Simulation summary

Task: estimate the BLYP result for a nanosheet of BiSbTe3 (remark: doubtful).
Answer: CBM depth below vacuum 4.31 eV

Q: What does DFT-r2SCAN give for a nanosheet of BiSb3Se3Te3 (uniaxial strain εyy = +2%, y in-plane and ⊥ shortest lattice vector) (remark: doubtful)?
A: The CBM depth below vacuum is 4.71 eV.

Task: estimate the DFT-HSE06 result for a nanosheet of PbO (lead oxide) (biaxial strain ε∥ = +1%).
Answer: CBM depth below vacuum 1.80 eV

Q: What does r2SCAN+D3(BJ) give for a nanosheet of Ga6S3Se2Te (remark: doubtful)?
A: The CBM depth below vacuum is 3.95 eV.

Q: What does revPBE+D3 give for a nanosheet of BiInSe2Te (biaxial strain ε∥ = +0.5%) (remark: doubtful)?
A: The CBM depth below vacuum is 4.77 eV.

Q: What does DFT-PBE give for a sheet of Sn2PtSSe5 (remark: doubtful)?
A: The CBM depth below vacuum is 4.56 eV.

Task: estimate the DFT-HSE06 result for a nanosheet of BiSbSe2Te (uniaxial Δa/a0 = +1%, with a the shortest lattice vector) (remark: doubtful).
Answer: CBM depth below vacuum 4.68 eV

Task: estimate the PBE0@PBE result for a nanosheet of ordered AlTe0.5Se0.5 (remark: doubtful).
Answer: CBM depth below vacuum 3.12 eV